Computed values

Within r2SCAN, O₃TaZn (P1̄) (remark: no self-trapped carrier was found) is found to have an electron self-trapping energy of 0.00 eV.
Within r2SCAN+rVV10, HO₇P₂Tl (P2₁/c) is found to have an electron self-trapping energy of 0.43 eV and a depth of the self-trapped electron's level of 1.73 eV.